DFT results

compound & system & functional & remark & calculated band center of the lowest impurity band in the band gap, measured from the valence band maximum [eV] & calculated E$_{IB}$,bottom − E$_{V}$ for the lowest impurity band in the gap [eV] & calculated E$_{top}$ − E$_{VBM}$ of the lowest in-gap impurity band [eV] & occupation of the lowest dopant-induced band in the gap [%] & PDOS weight on Sb of the lowest in-gap impurity state [%] & share of the lowest impurity band in the gap residing on Sb's neighboring atoms [%] \\
\hline
hexagonal GaN (P63mc) with Sb substituting for 6.25% of the N atoms (2.7×10²¹ cm⁻³) & periodic dopants in the neutral charge state, lattice vectors of the r2SCAN-relaxed undoped host, spin-orbit effects omitted & DFT (r2SCAN) & not checked against measurements; the valence band edge is ill-defined & 0.07 & -0.58 & 0.53 & 100 & 34 & 23 \\